First-principles data

rev-vdW-DF2 in Quantum ESPRESSO on VASP's geometries gives a bilayer of H-MoSTe (Te-Mo-S from the bottom) on H-MoSTe (S-Mo-Te from the bottom) midway between AbA BaB and AbA CbC stacking (sites lettered from the bottom, anions in capitals) (remark: not checked against measurements; sensitive to the choice of valence shells) an energy measured from that of the AbA BaB registry of 34.02 meV per unit cell.
HSE gives an adatom of Pt on free-standing monolayer PdSe2 (pentagonal) (remark: the same atoms are lower as another defect; such values missed their lab check) a (0/-1) CTL above the VBM of 1.50 eV, a (0/-1) CTL below the CBM of 0.72 eV and a (0/-1) charge transition level relative to the vacuum level of -4.48 eV.
r²SCAN+rVV10//rev-vdW-DF2 gives Ir(Me-amd)(CO)2 adsorbed on Ir(111) precovered with 23.6 B per nm² (1.61 nm² cell, Me-amd: N,N'-dimethylacetamidinate) (remark: the same calculation in rev-vdW-DF2 missed its lab check on clean surfaces; the surface itself rearranges; the layer rearranges into a higher form than its reference, and a lower one may exist; the search may have missed a lower arrangement of the layer) an adsorption energy E_ads (negative = bound) of -3.48 eV and a shift in adsorption energy vs. the clean surface (positive if weaker) of 0.47 eV.
binary-encounter-Bethe (BEB) theory on Hartree-Fock orbitals with an ωB97M-V threshold predicts that gaseous VHEt3 (name: triethylhydridovanadium) (remark: not checked against measurements) has a maximum of the total ionization cross section σ_ion(E) for electron collisions of 20.9 Å² and an electron kinetic energy at the ionisation cross-section peak (E_peak) of 75 eV.
r²SCAN predicts that the Au(Mo) defect in Mo3Si [Pm-3n] (remark: not checked against measurements) has a dissolution energy of Au with elemental bulk Au and Mo as reference states of 2.93 eV.
ωB97M-V//r²SCAN+rVV10 gives the etch reaction SnF4(s) + 2 CH3SH(g) → SnF2(SCH3)2(g) + 2 HF(g) of bulk SnF4 [I4/mmm] (remark: only r2SCAN+rVV10 has a lab check's verdict) an overall reaction energy per removed atom of 1.41 eV.
r²SCAN gives a Zn atom (bonded to 4 O; 2.84 Å from the defect) at interstitial H (charge -1; as H on metal; nearest metals Zn at 1.7 Å, In at 1.8 Å, Zn at 2.7 Å, Zn at 2.8 Å and Zn at 3.0 Å) in amorphous In-Ga-Zn oxide (In:Ga:Zn = 2:1:3) (remark: such values missed their lab check; a learned potential made the glass; usually not the lowest form at this charge; includes a lasting rearrangement of the glass) a zinc-67 quadrupolar coupling C_Q of 24.3 MHz and an asymmetry parameter η of the electric field gradient tensor of 0.51.
r²SCAN ΔSCF gives the Bi(B) defect in cubic BAs [F-43m] (charge 0, atom: B with 4 As at 2.04 to 2.08 Å, 3.6 Å from the defect) (remark: such values missed their lab check, which had only other elements; one k-point can split like atoms by about 0.3 eV) a B 1s core-electron binding energy shift (ΔCEBE) relative to the pristine lattice of 0.14 eV, an initial-state contribution to the B 1s core-level shift relative to the perfect crystal of 0.17 eV and a final-state contribution to the B 1s core-level shift relative to the perfect crystal of -0.03 eV.
PBEsol on HSE06 geometries predicts that a regular Si atom (as a self-trapping site) (charge -2; 1.0 Å into the amorphous Si3N4 from the interface; nearest its centre are Si at 0.0 Å, O at 1.6 Å and O at 1.6 Å) in a stack of SiO2 on Si3N4 (remark: atoms' shifts narrowly missed their lab check; one small model of the interface; a lower structure may be missing) has a defect-induced initial-state Si 2p core-level shift for one atom 0.0 Å from the defect center of -1.15 eV, a defect-induced O 1s core-level binding energy shift (initial-state approximation, single atom at 1.6 Å from the defect centre, lower-valued of 2 groups there) of -1.64 eV, a mean defect-induced chemical shift of the oxygen 1s binding energy (initial state, 2 atoms, higher-valued of 2 environments at 1.6 Å from the defect centre) of -1.12 eV, a defect-induced initial-state N 1s core-level shift for one atom 1.7 Å from the defect center of -1.03 eV, a defect-induced Si 2p core-level binding energy shift (initial-state approximation, single atom at 2.9 Å from the defect centre, lower-valued of 2 groups there) of -1.06 eV and a defect-induced chemical shift of the silicon 2p binding energy (initial state, one atom, higher-valued of 2 environments at 2.9 Å from the defect centre) of -0.92 eV.
G0W0@ωB97X-D3(BJ)//ωB97X-D3(BJ) gives gaseous GaCl2(NSi2H6) (name: dichloro(disilylamido)gallium) (remark: not checked against measurements) a BE of occupied level 14 (levels counted from the highest, degeneracies grouped) of 18.7 eV, a BE of occupied level 15 (levels counted from the highest, degeneracies grouped) of 24.8 eV, a BE of occupied level 16 (levels counted from the highest, degeneracies grouped) of 25.2 eV, a BE of occupied level 17 (levels counted from the highest, degeneracies grouped) of 25.9 eV, a BE of occupied level 18 (levels counted from the highest, degeneracies grouped) of 27.8 eV and a BE of occupied level 19 (levels counted from the highest, degeneracies grouped) of 27.8 eV.
HSE06 on r²SCAN geometries gives an O atom (bonded to 1 In and 2 Ga; 3.64 Å from the defect) at interstitial H (charge -1; as a hydroxyl; nearest metals Ga at 2.4 Å, Ga at 2.4 Å, Ga at 2.5 Å, In at 2.6 Å and Ga at 2.8 Å) in amorphous In-Ga-Zn oxide (In:Ga:Zn = 1:4:1) (remark: such values missed their lab check; a learned potential made the glass; metals trap two of the electrons, and in HSE06 such forms are almost never as stable as charge +1; includes a lasting rearrangement of the glass) a nuclear quadrupole coupling constant C_Q of ¹⁷O of 5.96 MHz.
RPBE//rev-vdW-DF2 predicts that the reaction Hf(cyclo[CCHCHCHCH])Cl* → HfCl* + cyclo[CCHCHCHCH]* on Hf/N-terminated HfN(100) (remark: this method puts whole depositions too far uphill) has an energy of reaction with all species adsorbed separately of 2.06 eV.